Calculated properties

- indium gallium zinc oxide (R3m, #160), Cr atom occupying an In lattice site (Cr_{In}), ordered model, neutral, 3 unpaired electrons, 1e20 defects/cm³: HSE06 (partly with r2SCAN force constants) + T-matrix and Boltzmann transport (remark: the same calculation in r2SCAN missed its lab check; leaves out scattering by the defect's spin or reorientation; the real, disordered material conducts heat much less well) mean phonon-defect scattering rate from the force-constant change alone (0.5 THz) 0.0019 ns⁻¹, mean phonon-defect scattering rate from the force-constant change alone (1 THz) 0.029 ns⁻¹, mean phonon-defect scattering rate from the force-constant change alone (1.5 THz) 0.15 ns⁻¹, mean phonon-defect scattering rate from the force-constant change alone (2 THz) 0.48 ns⁻¹, mean phonon-defect scattering rate from the force-constant change alone (3 THz) 22 ns⁻¹, mean phonon-defect scattering rate from the force-constant change alone (4 THz) 18 ns⁻¹
- clean α-Al2O3(0001) surface, reaction HfCl3* → HfCl2* + Cl* (further dissociation; following HfCl4 → HfCl3* + Cl*; the grafted Hf is bonded to three O of the surface), 1.37 nm² cell: transition-state theory on rev-vdW-DF2//r2SCAN+rVV10 (remark: not checked against measurements; a lower path may exist) log10 of the rate constant of crossing the barrier in s⁻¹ (from the start of the path, 100 °C) -16.9, log10 of the rate constant of crossing the barrier in s⁻¹ (from the start of the path, 200 °C) -10.7, log10 of the rate constant of crossing the barrier in s⁻¹ (from the start of the path, 300 °C) -6.6, log10 of the rate constant of crossing the barrier in s⁻¹ (from the start of the path, 400 °C) -3.7
- amorphous Si3N4 surface with 4.3 NH2 nm⁻² and 4.3 NH nm⁻², reaction N-H* + Hf(MeCp)2Me(OMe) → N-Hf(MeCp)2Me* + MeOH (Hf(MeCp)2Me(OMe) = methoxo(methyl)bis(methylcyclopentadienyl)hafnium) at a full inhibitor layer of butanal (bound by butanal → C4H8O*; 0.9 per nm²), 1.16 nm² cell: rev-vdW-DF2//r2SCAN+rVV10 (remark: not checked against measurements; its edge-sharing tetrahedra may be unusually reactive; one patch of a glass that a learned potential made; the slab has a lower form) transition-state energy (relative to the separated reactants) 0.29 eV, activation barrier (from the adsorbed state) 1.27 eV, shift of the transition-state energy by the inhibitor (inhibited less uninhibited surface, each at its best site) 0.21 eV, reaction energy (from the separated reactants to the adsorbed products) -0.27 eV, reaction energy (from the separated reactants to the separated products) 0.19 eV
- dissociation of adsorbed C2H6 into adsorbed C2H5 and H on the Al/Rh-terminated RhAl(110) surface: harmonic transition-state theory on RPBE//rev-vdW-DF2 log10 of the backward rate constant in s⁻¹ (300 °C, per site at unit coverages) 9.0, log10 of the reaction probability per collision from the gas (300 °C) -11.9
- gaseous dibromosilane (SiH2Br2), Si atom (bonded to 2 H and 2 Br), isolated molecule: r2SCAN ΔSCF on r2SCAN+rVV10 geometries core-level Si 2p3/2 binding energy (from the vacuum level, calibrated to one measured line) 108.54 eV, core-level Si 2p3/2 binding-energy shift (relative to Si bonded to 4 H in gaseous SiH4) 1.44 eV, initial-state part of the Si 2p3/2 shift (relative to Si bonded to 4 H in gaseous SiH4) 2.08 eV, final-state (screening) part of the Si 2p3/2 shift (relative to Si bonded to 4 H in gaseous SiH4) -0.64 eV
- isolated neutral Na–I atom pair, lowest electronic state found, relative to the separate atoms: scalar-relativistic PBE0 (remark: not checked against measurements) interaction energy (0.5 Å apart) 1122.1 eV, interaction energy (0.6 Å apart) 655.7 eV, interaction energy (0.7 Å apart) 409.0 eV, interaction energy (0.8 Å apart) 255.1 eV, interaction energy (0.9 Å apart) 158.4 eV, interaction energy (1 Å apart) 100.2 eV
- cubic aluminum phosphide, Mo interstitial (Mo_{i}): DD-RSH-CAM (remark: a lower state may be missing; this method missed its lab check on levels) zero phonon line (hole capture at charge 0) 1.38 eV, relaxation energy (hole capture at charge 0) 0.20 eV, mean phonon energy (hole capture at charge 0) 47 meV, lower bound on the Huang Rhys factor (hole capture at charge 0) 4.3, classical barrier to nonradiative capture (hole capture at charge 0) 1.75 eV, emission peak if radiative (hole capture at charge 0) 1.18 eV
- Sn at the bcc Mo Σ11 (332)[1-10] symmetric tilt boundary, one solute atom per 0.93 nm²: PBEsol (remark: only its sign in r2SCAN was checked against measurements) Rice-Wang change in the work of separation per solute atom (negative if embrittling) (solute at its most stable site on either fracture surface) -1.90 eV
- amorphous oxide with a metal composition of In:Ga:Zn = 1:1:4, O atom (neighbours Ga at 1.83 Å (which has 4 O), Zn at 1.92 Å (4 O), In at 2.28 Å (6 O)), defect-free, quenched sample 2, rearranged to a lower form, 1 eV broadening, energy scale calibrated to ZnO's measured peak: r2SCAN with a full core hole (remark: not checked against measurements; a learned potential made the glass) peak cross-section of the O K-edge absorption (1st of 3 peaks) 1.05 Mb, peak cross-section of the O K-edge absorption (2nd of 3 peaks) 0.87 Mb, peak cross-section of the O K-edge absorption (3rd of 3 peaks) 0.41 Mb
- bare Ru(0001), reaction RuCpEt(CO)2 → Ru(C5H5)Et(CO)* + CO* (RuCpEt(CO)2 = dicarbonyl(cyclopentadienyl)(ethyl)ruthenium) at a full inhibitor layer of acetylacetone (enol) (bound by Hacac → C5H7O2* + ½ H2; 2.5 per nm²), 1.57 nm² cell, gas at 10 Pa: transition-state theory on optB88-vdW//r2SCAN+rVV10 (remark: not checked against measurements; from a constrained structure, not a true saddle; the inhibitors move aside, over an unknown barrier; the product can fall back, so it assumes a further step that takes 1 s; with estimated vibrations) log10 of the net rate per site in s⁻¹, ignoring competing reactions (150 °C) -11.2, log10 of the net rate per site in s⁻¹, ignoring competing reactions (250 °C) -11.9, log10 of the net rate per site in s⁻¹, ignoring competing reactions (350 °C) -12.3
- an isolated pair of neutral Ca and Pt atoms, lowest electronic state found, relative to the separate atoms: scalar-relativistic PBE0 (remark: not checked against measurements; lacks spin-orbit coupling, which matters here) interaction energy (1.6 Å apart) 5.215 eV, interaction energy (1.8 Å apart) -0.510 eV, interaction energy (2 Å apart) -2.731 eV
- reaction Co(Cp)* → Co(cyclo[CCHCHCHCH])* + H* on Co/Si-terminated CoSi(100): RPBE//rev-vdW-DF2 activation barrier from the adsorbed reactant 1.04 eV
- self-trapped holes (a peroxide at charge +2) in amorphous In-Ga-Zn oxide (In:Ga:Zn = 2:1:2), on atoms within a few Å of an O site at the top of the valence band, originally bonded to In at 2.02 Å, In at 2.08 Å, Zn at 2.14 Å: DD-PBE0 (remark: a learned potential made the glass; not checked against measurements, and a related check on crystals missed; a single hole may be bound too weakly; one site in one model; includes a lasting rearrangement of the glass) transition level below conduction band (+2/+1) 1.34 eV, transition level below conduction band (+1/0) 2.26 eV, transition level above valence band (+2/+1) 1.75 eV, transition level above valence band (+1/0) 0.83 eV
- P1 Sc3 (Pnma, #62), r2SCAN structure, axes c < a < b: r2SCAN + Boltzmann transport with a constant mean free path (remark: this method missed its lab check; the mean Hall coefficient's sign depends on the scattering that is assumed; the bands' parts of the mean Hall coefficient nearly cancel, so unequal scattering could change even its sign) ordinary weak-field Hall coefficient at 295 K (negative if electron-like) (field along a) -3.77 ×10⁻¹⁰ m³/C, ordinary weak-field Hall coefficient at 295 K (negative if electron-like) (field along b) -18.8 ×10⁻¹⁰ m³/C, ordinary weak-field Hall coefficient at 295 K (negative if electron-like) (field along c) 19.3 ×10⁻¹⁰ m³/C, ordinary weak-field Hall coefficient at 295 K (negative if electron-like) (averaged over directions) -1.10 ×10⁻¹⁰ m³/C
- [VO2(C2H3O2)(OH)]⁻ dissolved in water, tetrahedral, singlet, ligand bound by 1 carboxyl O; ligand, in any protonation state: acetate: ωB97M-V/SMD//B3LYP-D4 with no outer waters Wiberg bond order from V to the ligand's carboxyl O 0.55, lowest Wiberg bond order from V to oxo 1.73, highest Wiberg bond order from V to oxo 1.75, Wiberg bond order from V to hydroxide 0.82
- reaction Cu(P(CH3)3)Cp(g) + 3 AlH3(N(CH3)3)(g) → CuAl2(s) + AlCp(g) + 3 N(CH3)3(g) + P(CH3)3(g) + 9/2 H2(g): ωB97M(2) with measured sublimation enthalpies and rev-vdW-DF2's formation energy of the solid (remark: the same calculation in ωB97M-V missed its lab check) reaction enthalpy at 298 K 0.88 eV